DFT results

When F on O's site next to F on O's site in monoclinic HfO2 (space group P21/c) (charge -1, spin 1/2, on the O site with 3 Hf at a mean 2.08 Å and the O site with 3 Hf at a mean 2.08 Å, about C1 symmetry, nucleus: F with 2 Hf at 2.16 to 2.17 Å, 1 F at 2.28 Å and 2 O at 2.44 to 2.47 Å, part of the defect, 2.96 Å from the atom with the most spin) is calculated with DD-PBE0 on HSE06 geometries, the ¹⁹F isotropic hyperfine interaction A_iso is 24.0 MHz, the ¹⁹F dipolar hyperfine coupling T (A∥ = A_iso + 2T) is 5.81 MHz and the Voronoi atomic spin population ρ is 0.007 electrons.

We ran r²SCAN+rVV10 on F2 on Si(100)(2×1) with a single OH and a single H on each dimer, the OH groups aligned on one side of the row (coverage 0.85 per nm², reacted: split into 2 × F (on Si), 1 F-F bond opened) (remark: not checked against measurements) and found that its reaction energy for chemisorption from the gas, with reaction at the surface (negative = exothermic) is -8.18 eV.

We ran PBE0-D3(BJ) on the gas-phase reaction Ru(Me-amd)2(CO)2 → Ru(Me-amd)2(CO) + CO (Me-amd: N,N'-dimethylacetamidinato) and found that its reactant Ru-C distance to the leaving group is 1.858 Å, its sum of Wiberg-Mayer bond orders to the leaving ligand is 1.08, its relaxed bond stiffness (inverse compliance) of the bond being cleaved is 326 N/m, its total Bader charge of the departing ligand in the reactant complex is -0.18 e and its electronic bond dissociation energy without fragment relaxation is 249 kJ/mol.

When the aluminum recoil atom in aluminum nitride (space group P63mc) (wurtzite lattice, 4 N nearest neighbours, simulation cell of 192 atoms at 0 K, initial velocity at roughly 3° to [11-20] and 33° to the direction towards a bonded neighbour, along a line passing 0.2 Å from the Al atom 3.1 Å in front, a single 61.6 eV recoil event) is calculated with r²SCAN molecular dynamics, the displacement of the primary knock-on atom from its lattice site at 3.22 fs is 0.66 Å, the displacement of the primary knock-on atom from its lattice site at 4.87 fs is 0.98 Å, the displacement of the primary knock-on atom from its lattice site at 7.24 fs is 1.38 Å, the displacement of the primary knock-on atom from its lattice site at 10.62 fs is 1.85 Å, the displacement of the primary knock-on atom from its lattice site at 16.82 fs is 2.37 Å and the displacement of the primary knock-on atom from its lattice site at 24.48 fs is 2.68 Å.

When an O atom (bonded to 1 Ga and 3 Zn; 3.76 Å from the defect) at an O vacancy (charge 0; the missing O was bonded to 1 In, 1 Ga and 2 Zn; nearest metals Ga at 1.5 Å, Zn at 1.7 Å, In at 2.3 Å, Zn at 2.6 Å and Zn at 3.3 Å) in amorphous InGaZnO4 is calculated with HSE06 on r²SCAN geometries (remark: such values missed their lab check; a learned potential made the glass), the nuclear quadrupole coupling constant C_Q of ¹⁷O is 2.40 MHz.

When the gas-phase reaction SnHMe3 → SnMe3 + H is calculated with a collision-limit estimate on PBE0-D3(BJ) (remark: not checked against measurements), the common logarithm of an upper bound on the high-pressure-limit rate constant in s⁻¹ at 200 °C is -17.2, the common logarithm of an upper bound on the high-pressure-limit rate constant in s⁻¹ at 300 °C is -11.3 and the common logarithm of an upper bound on the high-pressure-limit rate constant in s⁻¹ at 400 °C is -7.2.

We ran r²SCAN+rVV10 on a supported Co_4 cluster on bare TiC(100) (most stable cluster geometry obtained, surface reaction not included) (remark: this method missed its lab check; rests on an intact structure that is metastable against reacting with the surface) and found that its per-atom dissociation energy of the supported cluster into isolated adatoms is 0.88 eV, its adatom detachment energy (one atom, final state an isolated adatom) is 1.44 eV, its cluster binding energy per atom with respect to atoms in vacuum (> 0 if bound) is 3.84 eV and its energy to split into supported clusters of 2 and 2 atoms is 1.76 eV.

When the gas-phase dissociative ionization e⁻ + RuO2H2 → RuO2H⁺ (rearranged) + H + 2 e⁻ is calculated with PBE0-D3(BJ)//ωB97X-D3(BJ) (remark: not checked against measurements), the thermochemical reaction threshold ΔE(0 K) is 11.67 eV.